Compound; Symmetry; System; Theory; Remark; Result
CH3CCHC(CH3)O adsorbate on Mo(110); -; -; rev-vdW-DF2; -; "smallest bond length between C of the adsorbate and Mo of the surface 2.20 Å; smallest bond length between O of the adsorbate and Mo of the surface 2.10 Å; length of the longest C-C bond within the adsorbed species 1.52 Å; adsorbate C–O bond length 1.41 Å"
WF6 adsorbed on diamond(100)-(2×1), with one H on each dimer atom; -; coverage 0.99 per nm², intact; r2SCAN+rVV10; "not checked against measurements; the gap nearly closes, so it's sensitive to the cell and method"; adsorption energy E_ads (negative = exothermic) -0.31 eV
amorphous InGaZnO4 of low density (5.24 g/cm³); -; "O atom (bonded to 2 In and 1 Ga; 3.09 Å from the defect) at an O vacancy (charge 0; the missing O was bonded to 2 In and 1 Ga; nearest metals In at 2.4 Å, In at 2.5 Å, Ga at 3.1 Å, Ga at 3.4 Å and In at 3.5 Å)"; r2SCAN; "not checked against measurements; a learned potential made the glass; with the core hole its sign may differ"; "O 1s binding energy shift without final-state effects, relative to the O average in the defect-free film -0.12 eV; initial-state oxygen 1s core-electron binding energy minus that of the same atom without the defect 0.29 eV"
amorphous HfO2 film on amorphous InGaZn4O7; -; "Hf atom (bonded to 5 O at 2.02 to 2.42 Å and 1 N at 2.16 Å; bonded to the added N; 0.3 Å into the amorphous HfO2 from the interface) at an O vacancy with added NH (charge 0; 1.2 Å into the amorphous InGaZn4O7 from the interface) in a stack"; PBEsol ΔSCF on HSE06 geometries; "atoms' shifts narrowly missed their lab check; one small model of the interface; the frozen core made Hf's shifts 21% too large in test molecules"; "Hf 4f binding energy shift relative to the average inside the defect-free amorphous HfO2 -0.08 eV; initial-state contribution to the Hf 4f core-level shift relative to the mean line position inside defect-free amorphous HfO2 -0.01 eV; Hf 4f binding energy shift arising from final-state effects, relative to the average line inside the amorphous HfO2 in the absence of the defect -0.07 eV"
AlN(0001) with 75% NH2 and 25% NH3 on the top-layer Al sites; -; Zr atom (bonded to 4 Cl, and to 3 N of the surface) of intact adsorbed ZrCl4, coverage 1.00 per nm²; r2SCAN+rVV10; the slab has an unscreened polarization field; "minimum Zr–Cl bond length 2.48 Å; largest bond length d(Zr–Cl) 2.55 Å; minimum Zr–N bond distance to the substrate 2.27 Å; d_max(Zr–N) to the surface 2.42 Å; height h above the top non-H atom of the adsorbate-free slab 1.7 Å"
H2 adsorbed on Si0.5Ge0.5(100) with OH on the Si and H on the Ge of each dimer, on alternate sides of the row; -; coverage 0.82 per nm², intact; RPBE-D3//r2SCAN+rVV10; "not checked against measurements; one random arrangement of the alloy"; adsorption energy E_ads (negative = exothermic) -0.09 eV
gaseous Zn(NEtMe)2; -; name: bis(ethylmethylamido)zinc; ωB97M-V//ωB97X-D3(BJ); -; energy change of the cation on relaxation from the neutral geometry -0.29 eV
α-cristobalite SiO2(101) with 4.9 single silanols per nm²; -; adsorbed product of the step Al-O-H* + HfCl4 → Al-O-HfCl3* + HCl (earlier: AlMe3 monomer binds at O-H and loses Me as CH4, then H2O replaces the grafted group's Me with OH, releasing CH4 (twice)), coverage 0.61 per nm²; r2SCAN on r2SCAN+rVV10 geometries; the product may have lower forms; vacuum level (VL) shift due to the adsorbate, referenced to the adsorbate-free surface 0.36 eV
amorphous ZrO2 film on amorphous Al2O3; -; "O vacancy (charge 0; 0.6 Å into the amorphous ZrO2 from the interface; nearest its centre are Al at 1.8 Å, Zr at 2.0 Å and Zr at 2.2 Å) in a stack"; PBEsol on HSE06 geometries; "atoms' shifts narrowly missed their lab check; one small model of the interface"; "change in initial-state Al 2p binding energy caused by the defect at one atom 1.8 Å from its centre 0.00 eV; change in initial-state Zr 3d binding energy caused by the defect at one atom 2.0 Å from its centre -0.30 eV; change in initial-state Zr 3d binding energy caused by the defect at one atom 2.2 Å from its centre -0.27 eV; initial-state ΔBE(O 1s) due to the defect (avg. of 2 atoms, lower ΔBE of 2 site types 2.5 Å from defect center) 0.10 eV; defect-induced ΔEB(O 1s) (initial state, averaged over 2 atoms 2.5 Å from the defect center, higher of 2 distinct values there) 0.24 eV; change in initial-state Zr 3d binding energy caused by the defect at one atom 2.6 Å from its centre -0.12 eV"
m-hafnium dioxide; -; point defect Al_Hf, net spin 1 μB at charge 0 and 0 μB at charge -1; HISS; the same atoms are lower as another defect; "ΔQ (0/-1) 3.60 amu^½ Å; largest single-atom relaxation between charge states 0 and -1 0.26 Å"
initially unpassivated copper (110) surface with oxygen adsorbed to an areal density of 2.8 atoms/nm²; -; 0.72 nm² cell; r2SCAN+rVV10; a rebuilt layer, which a real surface needn't reach; number of severed backbonds in the slab cell 12
gas-phase EI fragmentation pathway Si(NCO)3 + e⁻ → [Si(NCO)2]⁺ + NCO + 2e⁻; -; -; B2GP-PLYP-D3(BJ)//ωB97X-D3(BJ); not checked against measurements; thermodynamic threshold energy at 0 K 12.44 eV
TaN–monoclinic HfO2–TaN junction with all three layers (001)-oriented; -; model's 14 Ta atoms bonded to six N and one Ta in the electrode in a stack; PBEsol on r2SCAN geometries; "atoms' shifts narrowly missed their lab check; one small model of the interface; the stack has a lower, rebuilt form"; "mean initial-state Ta 4f BE shift vs. the mean BE inside the electrode -0.02 eV; lower end of the range of initial-state Ta 4f XPS shifts relative to the mean line within the electrode -0.41 eV; highest Ta 4f binding energy shift in the initial-state approximation, relative to the average binding energy in the electrode interior 0.22 eV"
gas-phase ion-pair formation e⁻ + GeH2(vinyl) → GeH2⁻ + C2H3⁺ + e⁻; -; -; PBE0-D3(BJ)//ωB97X-D3(BJ); not checked against measurements; thermodynamic threshold energy at 0 K 10.17 eV
tetragonal TaAs (tantalum monoarsenide); No. 109; free-standing 0.43 nm diameter [110] nanowire, 4 atoms per repeat, as Ta2As2; r2SCAN; magnetic here, unlike the bulk, perhaps spuriously; "mean change in bond length after relaxation, relative to the as-cut structure -3.4 %; max. NW cross-sectional width (nucleus to nucleus) 3.2 Å"
gas-phase negative ion formation via e⁻ + BF(NH2)2 → B(NH2)2⁻ + F; -; -; B2GP-PLYP-D3(BJ)//ωB97X-D3(BJ); not checked against measurements; thermodynamic threshold energy at 0 K 7.19 eV
orthorhombic Sc3OsC4; No. 71; r2SCAN structure, axes a < b < c; PBEsol + Boltzmann transport with a constant relaxation time; "the same calculation in r2SCAN missed its lab check on Hall coefficients for a constant mean free path; the mean Hall coefficient's sign depends on the scattering that is assumed; so anisotropic that a polycrystal's value can lie far from the mean"; "ordinary RH (B ∥ a, B → 0, 295 K) -0.037 ×10⁻¹⁰ m³/C; normal Hall coefficient at 295 K (low field along b, negative for n-type conduction) 1.08 ×10⁻¹⁰ m³/C; 295 K low-field ordinary Hall coefficient (B along c, electrons negative, holes positive) 0.081 ×10⁻¹⁰ m³/C; ordinary Hall effect (OHE) coefficient averaged over orientations at 295 K (weak field, negative for electrons) 0.376 ×10⁻¹⁰ m³/C"
reaction Ni(tmeda)Cl2* + SiCl3* → Ni(tmeda)Cl* + SiCl4* on Ni/Si-terminated NiSi(111); -; tmeda: tetramethylethylenediamine; RPBE//rev-vdW-DF2; this method puts whole depositions too far uphill; reaction energy for separately adsorbed reactants and products -0.53 eV
CH3CHCHC(a) → CH2CHCHC(a) + H(a) on the W(110) facet; -; -; rev-vdW-DF2; -; "length of the breaking C-H bond in the transition state 1.53 Å; magnitude of the imaginary vibrational wavenumber at the saddle point, slab kept rigid 1130 cm-1; net QTAIM charge on the adsorbate in the transition state -1.54 e; ZPE(TS) − ZPE(reactant state) -0.15 eV"
clean Si(100)-p(2×2) surface with asymmetric dimers; -; "Si atom (in ClSi; bonded to Cl, and to 3 Si of the surface) of reacted SiCl2 (split into ClSi (on Si) and Cl (on Si)), coverage 0.85 per nm²"; HSE06 ΔSCF on r2SCAN+rVV10 geometries; "not checked against measurements; other products may be lower"; shift in Si 2p3/2 core ionisation energy relative to silicon attached to 2 Cl in SiCl2 gas -3.73 eV
CH2CCHCCH adsorbed on the Al-terminated RuAl(100) surface; -; -; rev-vdW-DF2; this method missed its lab check; "E_ads (negative if bound) -3.07 eV; formation energy with CH4(g) and H2(g) as reference states 6.30 eV"
H/Ge(111); -; "reaction SiH4(g) + H* → SiH3* + H2(g) (exchange with a surface group; the molecule's Si atom gives one of its own H atoms to the leaving group, and takes the surface's) at a surface Ge atom, 1.25 nm² cell"; transition-state theory on ωB97M-V//r2SCAN+rVV10; not checked against measurements; "log10 of the reaction rate per free site in s⁻¹ from the gas at 1 Torr and 300 °C -15.0; log10 of the reaction rate per free site in s⁻¹ from the gas at 1 Torr and 400 °C -11.9; log10 of the reaction rate per free site in s⁻¹ from the gas at 1 Torr and 500 °C -9.5; log10[k(300 °C)/s⁻¹], starting from the adsorbed state -7.7"
cubic Co (cobalt metal); No. 225; point defect O_i, ferromagnetic, most stable site, O next to 6 Co; RPBE; -; "O LVM energy (lowest of 3 modes, fixed host) 51 meV; ħω_2 of O in the frozen host (ω1 ≤ ω2 ≤ ω3) 51 meV; highest of the three localised-mode energies of oxygen (frozen host) 51 meV"
alpha-aluminium oxide; No. 167; Si_Al–H_i, charge 0, atom: Si with 1 H at 1.39 Å and 5 O at 1.75 to 1.95 Å, part of the defect; r2SCAN; -; net Bader charge on Si in the ground state 3.05 e